| crystal | system | method | remark | thermochemical threshold at 0 K [eV] |
|---|---|---|---|---|
| gas-phase electron–AlHFCl collision process yielding the AlHF⁺ fragment ion, a neutral Cl atom and 2 free electrons | - | B2GP-PLYP-D3(BJ)//ωB97X-D3(BJ) | not checked against measurements | 12.75 |
| gas-phase dissociative ionization e⁻ + (SiH2O)3 → H5O3Si3 (SMILES O1[SiH]O[SiH2]O[SiH2]1) + H⁺ + 2 e⁻ | parent molecule: cyclotrisiloxane | B2GP-PLYP-D3(BJ)//ωB97X-D3(BJ) | not checked against measurements | 17.52 |
| gas-phase ion-pair formation e⁻ + ZrF4(thf) → ZrF4⁻ + THF⁺ + e⁻ | thf: tetrahydrofuran | r²SCAN-D4//ωB97X-D3(BJ) | not checked against measurements | 9.31 |
| the gas-phase ion-pair formation e⁻ + AlH(iPr) → AlH⁻ + iPr⁺ + e⁻ | - | CCSD(T)//ωB97X-D3(BJ) | not checked against measurements | 8.70 |
| F⁻ + I channel in DEA to gaseous IF | - | CCSD(T)//ωB97X-D3(BJ) | not checked against measurements | -0.64 |
| gas-phase dissociative electron attachment e⁻ + InMe2(iPr) → InMe2 + iPr⁻ | - | CCSD(T)//ωB97X-D3(BJ) | not checked against measurements | 2.58 |
| gas-phase dissociative electron attachment e⁻ + SiF3(NMe2) → SiF3 + NMe2⁻ | - | CCSD(T)//ωB97X-D3(BJ) | not checked against measurements | 4.09 |
| the gas-phase ion-pair formation e⁻ + ReO3(OH) → ReO2(OH)⁺ + O⁻ + e⁻ | - | B2GP-PLYP-D3(BJ)//ωB97X-D3(BJ) | not checked against measurements | 14.09 |
| the gas-phase dissociative ionization e⁻ + Mo(NtBu)H → Mo(NtBu) + H⁺ + 2 e⁻ | - | B2GP-PLYP-D3(BJ)//ωB97X-D3(BJ) | not checked against measurements; a ground state's spin is unsure; spin-contaminated | 16.49 |
| gas-phase dissociative ionization e⁻ + InMeF(dmp) → InMe(dmp)⁺ + F + 2 e⁻ | dmp: 3-dimethylaminopropyl | r²SCAN-D4//ωB97X-D3(BJ) | not checked against measurements | 10.38 |
| gas-phase ion-pair formation e⁻ + InBr3(py) → InBr3⁻ + pyridine⁺ + e⁻ | py: pyridine | ωB97M-V//ωB97X-D3(BJ) | not checked against measurements | 8.02 |
| gas-phase dissociative ionization e⁻ + In(OEt) → In⁺ + OEt + 2 e⁻ | - | ωB97M-V//ωB97X-D3(BJ) | not checked against measurements; a structure keeps a stray imaginary mode | 9.09 |